Simulation summary

| formula | system | functional | highest spin magnetic moment among all atomic sites [μ_B] |
|---|---|---|---|
| cadmium chromium selenide spinel | +2% [111] uniaxial strain | WC | 2.923 |